Simulation summary

At the r2SCAN+rVV10 level, orthorhombic scandium monosilicide (111) grown on tungsten (100) (Im-3m), fit 3 shows a work of separation of 4.11 J/m², a shortest distance across of 2.36 Å and a contact potential of -0.244 eV.